TiHgBaSe4 (Ama2) by r2SCAN meta-GGA → total magnetic moment per atom 0.0 Bohr magnetons per atom